With r2SCAN+U, we obtain for Lu₂Ni₂O₇ (Fd3̄m) (temperature: 300) a lattice thermal conductivity along the most conductive direction at 300 K (BTE, r2SCAN+U) of 8.36 W/(m K), a r2SCAN+U BTE mean phonon thermal conductivity at 300 K neglecting phonon-isotope scattering of 8.39 W/(m K), a 4-phonon to total scattering rate ratio τ_4ph⁻¹/τ_tot⁻¹ for heat-carrying modes (phonon BTE, r2SCAN+U, 300 K) of 12.5 %, a MFP above which phonons contribute half of κL at 300 K from the Boltzmann transport equation with r²SCAN+U of 75.1 nm, a κL along a at 300 K (BTE, r2SCAN+U) of 8.36 W/(m K) and a lattice contribution to the thermal conductivity along b at 300 K (Peierls–Boltzmann equation, r2SCAN with a Hubbard U correction) of 8.36 W/(m K).

With r2SCAN meta-GGA, we obtain for Y2AlGe2 (Immm) a shear modulus of elasticity of 56 GPa and a modulus of elasticity of 138 GPa.

With HSE06 hybrid DFT, we obtain for Cu2AuTaTe4 (P-42m) a calculated bandgap of 1.46 eV.

With r2SCAN, with independent particles, we obtain for B₇BeCa₂Re₈ (Cm) a film k at 193 nm of 2.02, a n_film(193 nm) of 1.88 and a thickness needed to block 193 nm light to OD 3 of 53 nm.

Calculations on the (110) surface of Rb2CdSiTe4 (C2) with r2SCAN+rVV10 yield a surface energy γ of 0.18 J m-2.

With anisotropic Eliashberg theory in PBEsol, we obtain for O₁₂Po₄Rb₃ (Im3̄m) a superconducting transition temperature from anisotropic Eliashberg theory of 6.2 K.

Calculations on Ca₃Mg₆Si₅ (P6₃/m) with r2SCAN meta-GGA yield a shear modulus of elasticity of 43 GPa and a modulus of elasticity of 103 GPa.

Calculations on BeGa₄MgMn₂Mo₃O₁₆ (P3m1) (temperature: 300) with r2SCAN meta-GGA (remark: without scattering by spins) yield a largest principal value of the r2SCAN BTE lattice thermal conductivity tensor at 300 K of 12.85 W/(m K), a κL (avg., isotopically pure, 300 K, r2SCAN-BTE) of 11.59 W/(m K), a lattice thermal conductivity along the a axis at 300 K from the Boltzmann transport equation with r2SCAN of 12.85 W/(m K), a κL along b at 300 K (r2SCAN, phonon BTE) of 12.85 W/(m K) and a κph ∥ c (300 K, BTE, r2SCAN) of 8.70 W/(m K).

With r2SCAN+rVV10, we obtain for Cd₃Te₄Tl₂ (Pnma) a shear modulus of elasticity of 11 GPa and a modulus of elasticity of 30 GPa.

With r2SCAN meta-GGA, we obtain for Na2LiMg2In3 (P-4m2) a net magnetic moment μ of 0.00 μB/atom.

With r2SCAN+rVV10, we obtain for As₄PdSe₈Tl₂ (Cm) a mass per unit volume of 5.90 g/cm3, an E_hull (compound itself excluded from the hull) of 32 meV atom⁻¹ and a cohesive energy per atom of 3.09 eV atom⁻¹.

With r2SCAN meta-GGA, we obtain for PON (R32) a net magnetic moment μ of 0.00 μB/atom.

Calculations on ordered Cs₂Te₁.₅S₁.₅ (P1) with a fit to the RPA's screening (on r2SCAN's bands) yield a screening parameter of 1.13 Å⁻¹.

When In4Se3 (Pnnm) is measured, the thermal conductivity is 1 W/(m K) (polycrystal, 298 K, spark plasma sintered, micron-sized grains). With r2SCAN meta-GGA, we obtain for In4Se3 (Pnnm) (temperature: 300) a κph ∥ c (300 K, BTE, r2SCAN) of 1.08 W/(m K).

With HSE06 hybrid DFT, we obtain for MgS₂Sb₂Se₂ (P6₃mc) a calculated minimum direct band gap of 0.89 eV and a calculated energy gap including spin-orbit interaction of 0.78 eV.

With r2SCAN+U, we obtain for Cu₂La₂O₅ (Pbam) a mass per unit volume of 7.17 g/cm3 and an E_hull (compound itself excluded from the hull) of 18 meV atom⁻¹.

With a switching path (energies and Berry phases in r2SCAN+U), we obtain for Bi₂MnO₆Ti (R3) an intrinsic coercive field of 30.3 MV/cm.

Calculations on As2Te2Se (R-3m) (temperature: 900, bands: hse06, carriers: electrons, doping: 19) with strained cells' levels (r2SCAN, without spin-orbit coupling) yield an electron DP constant of 4.5 eV.

Calculations on TiSnF6 (P1) with r2SCAN meta-GGA yield a V/N of 14.7 Å³ per atom.

Calculations on Cl₂N₃Ru (C2/m) with r2SCAN+rVV10 yield a V/N of 19.4 Å³ per atom.

Calculations on Cu₂MgS₂Se₂Si (C2) with r2SCAN meta-GGA yield a compression modulus of 74 GPa.

With r2SCAN meta-GGA, we obtain for Li4Bi3 (Pmmm) an energy width ΔE of the transparent range above the lowest plasmon resonance of 0.00 eV, a spectral bandwidth of optical hyperbolicity of 0.91 eV, a chroma C* of 2, a L* colour parameter of 84, a CIELAB a* of 2 and a CIELAB b* of 1.

With r2SCAN meta-GGA, we obtain for Bi3O3S (P-31m) a compression modulus of 80 GPa.

Calculations on the (001) surface plane of CoKNi₂O₆ (C2/m) (NM calculation) with r2SCAN+U yield a valence band maximum below the vacuum level of 3.45 eV.